DFT results

We ran PBEsol+DMFT on Co$_2$IrPd [#11] and found that its calculated band-gap energy is 0.00 eV.